Simulation summary

Within LAK on r²SCAN geometries, ZnTe (space group F-43m) doped with Li to 1.1×10²¹ cm⁻³ (6.25% substitution of Zn) (non-SOC calculation, ordered array of charge-neutral dopants, undoped r2SCAN+rVV10 cell parameters) (remark: not checked against measurements) is found to have a no. of itinerant holes per dopant atom of 1. Within HSE06 on r²SCAN geometries, Si₃Ge (space group P-4m2) in which Zn replaces 6.25% of the Ge atoms (7.5×10²⁰ cm⁻³) (long-range-ordered alloy, regularly spaced neutral dopants, constrained to the pristine r2SCAN cell, no SO coupling) (remark: not checked against measurements) is found to have a no. of itinerant holes per dopant atom of 2 and a calculated band gap E_g of the undoped host of 0.907 eV.